{"formula": "RbGa3(SeO3)2F6", "sg": "P63mc", "xc": "DFT-r2SCAN", "electron mass (in the ab plane) [m_e]": 3.9, "electron mass (along c) [m_e]": 6.7}
{"formula": "Cs2Al2As2O7", "sg": "Imm2", "xc": "DFT-r2SCAN", "electron mass (along a) [m_e]": 0.58, "electron mass (along b) [m_e]": 1.1, "electron mass (along c) [m_e]": 2.4}
{"formula": "CaLa2TiO6", "sg": "P21/c", "xc": "DFT-r2SCAN", "electron mass (along b) [m_e]": 1.8, "electron mass (at 11° from c) [m_e]": 2.7, "electron mass (at 11° from the normal to the bc plane) [m_e]": 3.5}
{"formula": "triclinic AgTiMoO6", "sg": "P1", "xc": "DFT-r2SCAN", "electron mass (at 21° from the normal to the bc plane) [m_e]": 1.5, "electron mass (at 7° from [01−1]) [m_e]": 3.1, "electron mass (at 20° from [1−1−1]) [m_e]": 29}
{"formula": "triclinic C12H26N8O10Pt", "sg": "P-1", "xc": "r2SCAN+rVV10", "electron mass (at 8° from b) [m_e]": 2.0, "electron mass (at 9° from a) [m_e]": 3.5, "electron mass (at 4° from the normal to the ab plane) [m_e]": 20}
{"formula": "FrK2Ag3Sb2", "sg": "R-3m", "xc": "r2SCAN+rVV10", "electron mass (in the ab plane) [m_e]": 0.22, "electron mass (along c) [m_e]": 0.52}
{"formula": "monoclinic NaGaNpO5", "sg": "C2/c", "xc": "DFT-r2SCAN", "electron mass (at 4° from c) [m_e]": 1.6, "electron mass (along b) [m_e]": 7.3, "electron mass (at 4° from the normal to the bc plane) [m_e]": 14}
{"formula": "orthorhombic CsCu2NbTe4", "sg": "Pna21", "xc": "r2SCAN+rVV10", "electron mass (along c) [m_e]": 1.0, "electron mass (along b) [m_e]": 5.2, "electron mass (along a) [m_e]": 5.4}
{"formula": "PdSiSe", "sg": "Pca21", "xc": "DFT-r2SCAN", "electron mass (along c) [m_e]": 0.12, "electron mass (along a) [m_e]": 0.14, "electron mass (along b) [m_e]": 0.18}
{"formula": "monoclinic AgCuRe2O8", "sg": "C2/m", "xc": "r2SCAN+rVV10", "electron mass (along b) [m_e]": 1.4, "electron mass (at 17° from [10−1]) [m_e]": 1.9, "electron mass (at 3° from [101]) [m_e]": 8.4}
{"formula": "monoclinic CsRbCdPb", "sg": "P21/m", "xc": "DFT-r2SCAN", "electron mass (along b) [m_e]": 0.42, "electron mass (at 7° from [10−1]) [m_e]": 0.61, "electron mass (at 3° from [101]) [m_e]": 1.1}
{"formula": "C8H18N2O4", "sg": "C2/m", "xc": "r2SCAN+rVV10", "electron mass (at 5° from c) [m_e]": 1.2, "electron mass (along b) [m_e]": 3.2, "electron mass (at 5° from the normal to the bc plane) [m_e]": 16}